First-principles data

HSE06@PBE predicts that the (11-20) surface of LiNbS3 (R3c) (6.3 Å film) has an E_vac − E_VBM of 6.66 eV.

GGA-PBEsol predicts that the Ni2CeGe2(100) surface (I4/mmm) (4.1 Å thick layer) has a near-Fermi-level density of states (DOS, window half-width ≈ 0.2 eV) of 1.888 states/eV per atom, a spin polarisation near the Fermi level of 47.61 % and a highest spin moment of any atom of 0.530 μ_B.

DFT-LDA predicts that a (100) film of Ti2SiGe (about 7 Å thick (on the ordered crystal's own axes), with V for the outermost Ti) has a near-Fermi-level density of states (DOS, window half-width ≈ 0.2 eV) of 0.854 states/eV per atom, a spin polarisation near the Fermi level of 14.98 % and a highest spin moment of any atom of 0.791 μ_B.

GGA-PBE predicts that the triclinic RuP4(001) surface (11.7 Å thick layer) has an E_surf of 1.40 J/m^2.